Cd–Cd pair (neutral atoms, isolated), head-on impact, CM-frame energies, lowest electronic state obtained | scalar-relativistic MP2 (remark: not checked against measurements) | closest-approach distance at 1 eV 2.340 angstrom | closest-approach distance at 3 eV 2.081 angstrom | closest-approach distance at 10 eV 1.787 angstrom | closest-approach distance at 30 eV 1.523 angstrom | closest-approach distance at 100 eV 1.235 angstrom
reaction cyclo[CH2CH2CH2CH2CH2]* → cyclo[CH2CH2CH2CH2CH]* + H* on Si-terminated hexagonal MoSi2(10-11) | rev-vdW-DF2 (remark: this method missed its lab check; the barrier may be too low, as DFT didn't follow the whole path) | forward barrier Ea,fwd, referenced to the adsorbed reactant 1.40 eV | ETS relative to the gas-phase reactant 0.96 eV
fcc Cu (bottom) / fcc Al (top) interface on (111) planes, stacking from bottom to top, 9:7 coincidence cell, strain ≤ 0.7%, close-packed rows rotated by 19° from one crystal to the next | r2SCAN + Landauer transport (remark: this method missed its lab check; an idealized interface) | RA product 0.381 fΩ m² | mean electron reflection probability for incidence from the lower Cu 24.7 % | average electron reflection coefficient, incident from the top Al 39.0 % | area-normalized Landauer conductance 0.8365 ×10¹⁵ S/m²
amorphous In-Zn-O with In:Zn = 1:1, O atom (bonded to 2 In and 1 Zn at 2.02 to 2.22 Å), quenched, defect-free, sample ID 3 | r2SCAN with semicore states (remark: such values missed their lab check; a learned potential made the glass) | ¹⁷O C_Q 2.21 MHz
layered hexagonal AlN alloyed with Mg and Zr (16.7% and 16.7% of the cation sublattice, respectively), flat layers imposed, zero stress, one Al₃₂Mg₈Zr₈N₄₈ special quasirandom structure (SQS) | LDA (remark: not checked against measurements) | a-axis length 3.399 angstrom | c-axis length 4.256 angstrom
aqueous CH2N5⁻, singlet; ligand, in any protonation state: 5-aminotetrazolate | ωB97M-V/SMD//B3LYP-D4 with 12 explicit outer waters | avg. total IAO charge on outer H₂O -0.39 e
gas-phase dissociative ionization e⁻ + ZnCl2(OMe2) → ZnCl2 + Me2O⁺ + 2 e⁻ | B2GP-PLYP-D3(BJ)//ωB97X-D3(BJ) (remark: not checked against measurements) | thermochemical threshold Eth(0 K) 10.60 eV
clean (0001)-oriented α-Al₂O₃ surface, surface Al atom (bonded to 3 O, and to O of the adsorbate; 0.2 Å above the adsorbate-free surface's top heavy atom) beside intact adsorbed acetylacetone (enol), 0.73 nm⁻² coverage | r2SCAN ΔSCF on r2SCAN+rVV10 geometries (remark: its calibration, in a metal, may not carry over; at best metastable, as a reacted form is lower) | Al 2p3/2 binding energy (referenced to the vacuum level of the adsorbate-free surface, calibrated to one measured line) 79.11 eV